rhombohedral CsLiY2O4 (space group R-3m, No. 166) was studied in r²SCAN, where its E_form equals -3.0 eV/atom. ScZr3 (space group Pm-3m) was studied in GGA-PBE, where its E_form equals 0.0 eV/atom.